We ran r2SCAN on interstitial H in a stack of amorphous HfO2 between TiN(001) electrodes (6.5 Å from the electrode's outer plane at interface 1, in the amorphous HfO2, 8.6×10¹³ per cm²) (remark: one site in one model; includes a wider rearrangement of the stack; only one void was searched; not checked against measurements) and found that its E_f at the electrode's EF (H2 molecule reference) is -0.09 eV.